We ran DFT (PBEsol) on tetragonal spinel lithium zinc niobate ((100) in-plane biaxial strain of +1%) and found that its energy relative to the unstrained cell is 1.210 meV/atom and its mean in-plane stress, positive in tension is 2.108 GPa.